{"compound": "transition state no. 3 for the aqueous hydrolysis of the Ge-O bond in the GeO2 cluster model Ge(OH)3-OGe(OH)3 by H2O", "system": "6 further explicit waters, in pure water, associative path; at this point: H transfer", "method": "ωB97M-V/SMD//B3LYP-D4", "Ge-O Wiberg bond order (bond to the leaving group)": 0.43, "intrinsic atomic orbital partial charge on the central germanium atom [e]": 1.73, "leaving-oxygen IAO charge [e]": -0.85}
{"compound": "first transition state in the aqueous cleavage of the Ge-O bond of Ge(OH)3-OSiH3 (a cluster model of SiGe's oxide) by acid hydrolysis with H3O⁺", "system": "no further explicit waters, etchant at 1 mol/L, associative path; at this point: Ge-O forms and H transfer", "method": "ωB97M-V/SMD//B3LYP-D4", "Ge-O Wiberg bond order (bond to the leaving group)": 0.47, "intrinsic atomic orbital partial charge on the central germanium atom [e]": 1.79, "leaving-oxygen IAO charge [e]": -0.78, "Wiberg bond order (WBO) of the forming germanium–oxygen bond": 0.23}
{"compound": "first transition state in the aqueous cleavage of the Ge-O bond of Ge(OH)3-OH by acid hydrolysis with H3O⁺", "system": "3 further explicit waters, etchant at 1 mol/L, associative path; at this point: Ge-O forms and H transfer", "method": "ωB97M-V/SMD//B3LYP-D4", "Ge-O Wiberg bond order (bond to the leaving group)": 0.56, "intrinsic atomic orbital partial charge on the central germanium atom [e]": 1.75, "leaving-oxygen IAO charge [e]": -0.76, "Wiberg bond order (WBO) of the forming germanium–oxygen bond": 0.30}
{"compound": "transition state in the aqueous cleavage of the Ge-O bond of Ge(SiH3)3-OH (a cluster model of SiGe) by H2O2 (keeping its O-O bond)", "system": "3 further explicit waters, etchant at 1 mol/L, direct path with no adduct; at this point: Ge-O forms, Ge-O breaks and 4 H transfers", "method": "ωB97M-V/SMD//B3LYP-D4", "Ge-O Wiberg bond order (bond to the leaving group)": 0.49, "intrinsic atomic orbital partial charge on the central germanium atom [e]": 0.32, "leaving-oxygen IAO charge [e]": -0.90, "Wiberg bond order (WBO) of the forming germanium–oxygen bond": 0.30}
{"compound": "the fourth transition state in the aqueous cleavage of the Ge-O bond of GeF3-OSi(OH)3 (a cluster model of a silicate of Ge) by F⁻", "system": "3 further explicit waters, etchant at 1 mol/L, associative path; at this point: Ge-O breaks", "method": "ωB97M-V/SMD//B3LYP-D4", "Ge-O Wiberg bond order (bond to the leaving group)": 0.07, "intrinsic atomic orbital partial charge on the central germanium atom [e]": 1.89, "leaving-oxygen IAO charge [e]": -0.92}
{"compound": "sixth transition state in the aqueous cleavage of the Ge-O bond of Ge(OH)3-OSiH3 (a cluster model of SiGe's oxide) by oxalic acid", "system": "3 further explicit waters, etchant at 1 mol/L, associative path; at this point: H transfer", "method": "ωB97M-V/SMD//B3LYP-D4", "Ge-O Wiberg bond order (bond to the leaving group)": 0.35, "intrinsic atomic orbital partial charge on the central germanium atom [e]": 1.71, "leaving-oxygen IAO charge [e]": -0.82}
{"compound": "first transition state in the aqueous cleavage of the Ge-O bond of Ge(OH)3-OSiH3 (a cluster model of SiGe's oxide) by H3PO4", "system": "no further explicit waters, etchant at 1 mol/L, associative path; at this point: Ge-O forms and H transfer", "method": "ωB97M-V/SMD//B3LYP-D4", "Ge-O Wiberg bond order (bond to the leaving group)": 0.51, "intrinsic atomic orbital partial charge on the central germanium atom [e]": 1.75, "leaving-oxygen IAO charge [e]": -0.85, "Wiberg bond order (WBO) of the forming germanium–oxygen bond": 0.43}
{"compound": "the second intermediate in the aqueous cleavage of the Ge-O bond of Ge(OH)-OGeOH (a cluster model of GeO) by water", "system": "3 further explicit waters, in pure water, associative path; at this point: adduct", "method": "ωB97M-V/SMD//B3LYP-D4", "Ge-O Wiberg bond order (bond to the leaving group)": 0.44, "intrinsic atomic orbital partial charge on the central germanium atom [e]": 0.84, "leaving-oxygen IAO charge [e]": -0.77}
{"compound": "fifth transition state in the aqueous cleavage of the Ge-O bond of GeF3-OSi(OH)3 (a cluster model of a silicate of Ge) by water", "system": "3 further explicit waters, in pure water, associative path; at this point: Ge-O breaks and H transfer", "method": "ωB97M-V/SMD//B3LYP-D4", "Ge-O Wiberg bond order (bond to the leaving group)": 0.08, "intrinsic atomic orbital partial charge on the central germanium atom [e]": 1.85, "leaving-oxygen IAO charge [e]": -0.88}
{"compound": "fourth intermediate in the aqueous cleavage of the Ge-O bond of Ge(OH)F2-OGe(OH)3 (a cluster model of GeO2) by H3PO4", "system": "3 further explicit waters, etchant at 1 mol/L, associative path; at this point: adduct", "method": "ωB97M-V/SMD//B3LYP-D4", "Ge-O Wiberg bond order (bond to the leaving group)": 0.35}